Calculated properties

r2SCAN predicts that MgAl10O16 (R3m) has a ΔEf of -3.27 eV/atom. r2SCAN gives Zr5Si4O2S4 (I4mm) a ΔEf of -1.75 eV/atom. r2SCAN+rVV10 predicts that SbSF (P21/c) has a ΔEf of -1.26 eV/atom. r2SCAN+rVV10 gives AgCuIn2Te4 (I-42m) a ΔEf of -0.32 eV/atom. r2SCAN gives Li3CaHf8Zr4N16 (I4/mmm) a ΔEf of -1.78 eV/atom. r2SCAN predicts that Cs4TiO4 (P-1) has a ΔEf of -2.21 eV/atom. r2SCAN+rVV10 predicts that AgMgBeAlTe4 (I-4) has a ΔEf of -0.53 eV/atom. r2SCAN+rVV10 predicts that Ta9As (P4/nmm) has a ΔEf of -0.12 eV/atom. r2SCAN+rVV10 predicts that LiW2O4IBr4 (P-1) has a ΔEf of -1.52 eV/atom. r2SCAN predicts that Zr8B12SeS (P-6m2) has a ΔEf of -1.14 eV/atom. HSE06 gives AgHg2AlTe4 (I-42m) a ΔEf of -0.39 eV/atom. r2SCAN predicts that AgAu4I5 (C2) has a ΔEf of -0.10 eV/atom. r2SCAN+U gives Sr6PbFe4O10Br4Cl2 (Pmm2) a ΔEf of -2.30 eV/atom. r2SCAN+U gives vanadium dioxyfluoride (Cc) a ΔEf of -2.47 eV/atom. r2SCAN gives V2Mn5Co2Al3 (I4mm) a ΔEf of -0.35 eV/atom. r2SCAN gives gallium niobate (P21/c) a ΔEf of -2.50 eV/atom.